Simulation summary

With LAK on r²SCAN geometries, we obtain for an O atom (bonded to 3 In at 2.04 to 2.10 Å) in amorphous indium gallium oxide with an atomic In:Ga ratio of 1:1 (non-defective cell, melt-quench realization 1) (remark: such values missed their lab check; a learned potential made the glass) a NQCC C_Q for ¹⁷O of 4.71 MHz.

With rev-vdW-DF2 with HSE06 band edges, we obtain for Se on the S site (Se(S)) in 2H-WS₂ (using elemental reference phases for the atomic chemical potentials) (remark: not checked against measurements) an E_form (E_F at midgap) of 0.50 eV and an energetically most favorable charge state, Fermi level halfway between VBM and CBM of 0.00 e.

Calculations on a free-standing (111) film of 5 cation layers cut from polar orthorhombic (Pca21) Hf0.5Zr0.5O2 (polar axis c, Hf and Zr in alternate planes, in-plane lattice relaxed, with areas as cut, with 1 × (OH⁻ added on the positive face and H⁺ added on the negative face) per 45 Å² cell) with one-shot HSE06 on r²SCAN+rVV10 orbitals and geometries (remark: not checked against measurements; sensitive to the arrangement of H; the k-mesh can miss a band edge) yield an IE (positive polar face) of 7.26 eV, an E_vac − E_VBM at the negative polar surface of 7.15 eV, an EA (positive polar face) of 1.63 eV, an electron affinity (EA) on the face with negative polarisation charge of 1.52 eV and a calculated bandgap energy (counting any surface states) of 5.63 eV.

With HSE06, we obtain for near-interface oxygen vacancy in a-ZrO₂/a-Al₂O₃ (a-Al₂O₃ side, 5.2 Å from interface 2, site with 3 Al nearest neighbors) (remark: one site in one model; this method missed its lab check) an isotropic 27Al hyperfine splitting constant of the atom bearing the most spin density, in the +1 charge state of 645.9 MHz.

Calculations on the reaction Hf(MeCp)2Me(OMe) → C14H19HfO* + H* (by C-H scission; Hf(MeCp)2Me(OMe) = methoxo(methyl)bis(methylcyclopentadienyl)hafnium) at a full inhibitor layer of butanal (bound by butanal → C4H7O* + ½ H2; 3.8 per nm²), less one molecule per cell, on bare ruthenium(0001) (1.57 nm² supercell, gas pressure 10 Pa) with transition-state theory on optB88-vdW//r²SCAN+rVV10 (remark: not checked against measurements; with estimated vibrations) yield an activation energy for reaction out of the adsorbed state from the Arrhenius equation at 250 °C of 0.90 eV, a log10(k/s⁻¹) from the adsorbed state at 250 °C of 1.8, a log10 of the reverse rate constant in s⁻¹ at 250 °C of 7.7 and a log10 γ (γ = reaction probability per collision) at 250 °C of -5.8.

With HSE06, we obtain for the Si interstitial (Siᵢ) in cubic diamond (C) (q = -1, 1 unpaired spin) (remark: from a small supercell, whose images affect the defect strongly) a minimum principal value of the onsite force-constant tensor Φ_ii of the silicon atom of 47.3 eV/Å², an on-site force constant of Si along the intermediate principal axis of 49.2 eV/Å² and a maximum principal value of the onsite force-constant tensor Φ_ii of the silicon atom of 74.2 eV/Å².

Calculations on a vacancy of Ge next to interstitial F in diamond-cubic Ge [Fd-3m] (net spin 0 μB at charge +1 and 1 μB at charge 0) with HISS + one-dimensional multiphonon theory with HSE06 coupling (remark: the carrier changes its orbital on the way; from an extrapolated curve; other routes probably dominate; such values missed their lab check badly, and real capture can be far faster) yield a direct nonradiative multiphonon electron capture cross section at T = 300 K, initial charge state +1 of 1.7e-22 cm².

Calculations on the Ni interstitial (Niᵢ) in corundum (Al₂O₃) with HSE06 (remark: a lower state may be missing; this method missed its lab check on levels) yield a spectral width of the emission at T = 300 K (h⁺ capture, initial q = +1) of 0.88 eV.